Simulation summary

We ran HSE06, as a correction to r2SCAN+rVV10 on the CuIn3P2S2 (001) surface (space group P-4m2) and found that its ionisation energy by HSE06 is 5.73 eV and its electron affinity by HSE06 at the most stable face is 4.68 eV. When the Ca2BeAsP (100) surface (space group C2/m) is calculated with HSE06, as a correction to r2SCAN+rVV10, the ionisation energy by HSE06 is 3.40 eV and the electron affinity by HSE06 is 2.08 eV. When the (10-1) surface of Bi2O2(SO4) (space group C2/c) is calculated with HSE06, as a correction to r2SCAN+rVV10 (remark: about 0.9 eV more on a face of like energy), the ionisation energy by HSE06 is 6.49 eV and the electron affinity by HSE06 is 2.45 eV. We ran HSE06, as a correction to r2SCAN+rVV10 on the half-Heusler ThNiSn (100) surface and found that its ionisation energy by HSE06 is 4.20 eV and its electron affinity by HSE06 at the most stable face is 3.65 eV.